First-principles data

We ran r2SCAN+rVV10 on the L12 ScAl₃(111) surface and found that its surface energy is 1.51 J/m2.
We ran r2SCAN+rVV10 on the hexagonal KTa₃SnSb₄(0001) surface (space group P6/mmm) (terminated at a different atomic plane) and found that its surface energy is 0.24 J/m2.
We ran DFT-r2SCAN on the (10-12) surface of La3CuGeS7 (space group P63) (remark: may be polar) and found that its surface energy is 0.72 J/m2.
We ran DFT-r2SCAN on the orthorhombic LaInSi(105) surface (space group Imma) and found that its surface energy is 0.82 J/m2.
When the (101) surface of AcRhGe (space group Pnma) is calculated with DFT-r2SCAN, the surface energy is 0.67 J/m2.
We ran DFT-PBE on the hexagonal Na₂Ta₃Se₆(0001) surface (space group P6̄2m) and found that its surface energy is 0.33 J/m2.
When the rhombohedral Hg₂Zr₃Te₈(0001) surface (space group R3̄m) is calculated with r2SCAN+rVV10, the surface energy is 0.15 J/m2.
We ran DFT-r2SCAN on the (211) surface of ReAl12 (space group Im-3) and found that its surface energy is 1.29 J/m2.
When the (100) surface of FeSi-type OsSi (space group P213) is calculated with DFT-r2SCAN, the surface energy is 2.41 J/m2.
When the tetragonal NaCeNTe(001) surface (space group P4/nmm) is calculated with r2SCAN+rVV10, the surface energy is 0.38 J/m2.
When the orthorhombic Th₂AuSi₃(110) surface (space group Imm2) is calculated with r2SCAN+rVV10, the surface energy is 1.52 J/m2.
We ran DFT-r2SCAN on the hexagonal NiPtGe(112̄1) surface (space group P6̄2m) (treated as non-magnetic) and found that its surface energy is 1.34 J/m2.
We ran DFT-PBE on the cubic BaLa₃(110) surface (space group Pm3̄m) and found that its surface energy is 0.57 J/m2.
We ran r2SCAN+rVV10 on the cubic PtPbBi(331) surface (space group F4̄3m) and found that its surface energy is 0.65 J/m2.
When the monoclinic CdI(112) surface (space group C2/m) is calculated with r2SCAN+D4, the surface energy is 0.18 J/m2.
When the (210) surface of CsCl-type MgRh (space group Pm-3m) is calculated with DFT-r2SCAN, the surface energy is 1.91 J/m2.